According to scalar-relativistic r²SCAN, an isolated pair of neutral Mn and Y atoms (lowest electronic state found, the interaction energy over the bare nuclei's repulsion) (remark: not checked against measurements) has a screening function of the repulsive pair potential at 1.2 Å of 0.00317, a screening function of the repulsive pair potential at 1.3 Å of 0.00204, a screening function of the repulsive pair potential at 1.4 Å of 0.00128, a screening function of the repulsive pair potential at 1.5 Å of 0.000751, a screening function of the repulsive pair potential at 1.6 Å of 0.000410 and a screening function of the repulsive pair potential at 1.8 Å of 9.54e-05.